DFT results

With harmonic transition-state theory on rev-vdW-DF2, we obtain for the bond-breaking step HCHO* → HCO* + H* on fluorine-precovered ruthenium (0001), 11.8 F nm⁻² (1.02 nm² cell) (remark: this method missed its lab check on clean surfaces' barriers; the barrier may be far too high, as the path may not begin at the reactant's lowest pose; any barrier to entering the layer is left out) a log10 of the reactive uptake coefficient at 300 °C, excluding site blocking by the layer of -1.7.